Simulation summary

free pair of neutral arsenic and selenium atoms, lowest electronic state found, classical scattering by the repulsive part of the potential, by centre-of-mass energy / scalar-relativistic MP2 (remark: not checked against measurements) / σMT(E = 100 eV) 4.05 Å² / σMT(E = 300 eV) 2.49 Å²
free pair of neutral selenium and iridium atoms, lowest electronic state found, classical scattering by the repulsive part of the potential, by centre-of-mass energy / scalar-relativistic ωB97M-V (remark: not checked against measurements) / σMT(E = 100 eV) 4.73 Å² / σMT(E = 300 eV) 3.14 Å² / σMT(E = 1000 eV) 1.78 Å² / σMT(E = 3000 eV) 0.991 Å²
an isolated pair of neutral Cr and Cs atoms, lowest electronic state found, classical scattering by the repulsive part of the potential, by centre-of-mass energy / scalar-relativistic LDA (remark: not checked against measurements) / σMT(E = 100 eV) 4.58 Å² / σMT(E = 300 eV) 2.83 Å² / σMT(E = 1000 eV) 1.49 Å² / σMT(E = 3000 eV) 0.781 Å²
an isolated pair of neutral Ar and As atoms, lowest electronic state found, classical scattering by the repulsive part of the potential, by centre-of-mass energy / scalar-relativistic MP2 (remark: not checked against measurements) / σMT(E = 100 eV) 3.86 Å² / σMT(E = 300 eV) 2.22 Å² / σMT(E = 1000 eV) 1.09 Å²
an isolated pair of neutral Ne and Cs atoms, lowest electronic state found, classical scattering by the repulsive part of the potential, by centre-of-mass energy / scalar-relativistic MP2 (remark: not checked against measurements; the basis may hold a barely bound electron too tightly) / σMT(E = 3000 eV) 0.498 Å²
free pair of neutral cadmium and tantalum atoms, lowest electronic state found, classical scattering by the repulsive part of the potential, by centre-of-mass energy / scalar-relativistic ωB97M-V (remark: not checked against measurements) / σMT(E = 100 eV) 5.31 Å² / σMT(E = 300 eV) 3.43 Å² / σMT(E = 1000 eV) 2.00 Å² / σMT(E = 3000 eV) 1.13 Å²
free pair of neutral chlorine and germanium atoms, lowest electronic state found, classical scattering by the repulsive part of the potential, by centre-of-mass energy / scalar-relativistic MP2 (remark: not checked against measurements) / σMT(E = 100 eV) 3.52 Å² / σMT(E = 300 eV) 2.03 Å² / σMT(E = 1000 eV) 1.03 Å²
free pair of neutral palladium and gold atoms, lowest electronic state found, classical scattering by the repulsive part of the potential, by centre-of-mass energy / scalar-relativistic r2SCAN (remark: not checked against measurements) / σMT(E = 100 eV) 5.43 Å² / σMT(E = 300 eV) 3.57 Å² / σMT(E = 1000 eV) 2.08 Å² / σMT(E = 3000 eV) 1.18 Å²